cesium hexafluorostannate (Cs2SnF6) (P-3m1), (11-20) slab, d_slab = 6.3 Å
functional: PBE+D3(BJ)
electron affinity χ: 1.86 eV

N3Nb2Ta (R32), Vac_Nb^{0}, -1% biaxial strain in the (0001) plane, 24-atom supercell
functional: mBJ
M_tot per cell: 1.004 μ_B
largest single-site spin moment (m_max): 0.173 μ_B

TiTa3C4 (Pmmm), Hf substituting for Ta (site 2 of 2), 1 in 12
functional: AM05
remark: doubtful: it includes the strain energy of another functional's geometry
energy of substitution: -0.70 eV

beta-Ge3N4 (P63/m), (0001) surface, 6.2 Å film
functional: GLLB-SC
calculated E_g (direct): 2.745 eV